DFT results

Formula; Space group; System; Functional; Atomic volume [Å^3/atom]
Ga5In2As7; P1, No. 1; (100) in-plane biaxial strain of -2.4%; PET-MAD-S 1.6 (machine-learned potential); 23.6
ordered ZnSe0.5Te0.5; P3m1, No. 156; -; Stillinger-Weber (force field); 25.6